LDA on r2SCAN+rVV10 geometries predicts that an unsupported 6-cation-layer (010) slab cleaved from ferroelectric o-HfO2 (Pca21) (polar axis c, with 4 H2O taken up on each face per 26 Å² cell) (remark: not checked against measurements; some molecules are loosely bound and turn easily; sensitive to the arrangement of H) has a magnitude of the vacuum-level offset between the two faces of 0.00 eV. HSE06 on r2SCAN+rVV10 geometries gives an isolated slab with 6 metal-atom layers built from bulk P42/nmc Hf0.5Zr0.5O2 in the (001) orientation (indexed on a 3.6 × 3.6 × 5.2 Å cell, Hf and Zr in alternate planes, with 1 HF taken up on each face per 26 Å² cell) (remark: not checked against measurements; the film left that phase as it relaxed, and what it became depends on the search; sensitive to the arrangement of H) a magnitude of the vacuum-level offset between the two faces of 0.00 eV. r2SCAN on r2SCAN+rVV10 geometries gives a free-standing (001) film of 6 cation layers cut from tetragonal (P42/nmc) ZrO2 (indexed on a 3.6 × 3.6 × 5.2 Å cell, with 1 × (O replaced by NH) on each face per 26 Å² cell) (remark: not checked against measurements; sensitive to the arrangement of H) a magnitude of the vacuum-level offset between the two faces of 0.00 eV. r2SCAN on r2SCAN+rVV10 geometries gives a freestanding (100)-oriented film of θ-phase Al2O3 (C2/m, 6 cation layers thick) (indexed on a 11.8 × 2.9 × 5.6 Å cell, 2×1 cell, with 2 H2O taken up on each face per 33 Å² cell) (remark: not checked against measurements; sensitive to the arrangement of H) a magnitude of the vacuum-level offset between the two faces of 0.00 eV.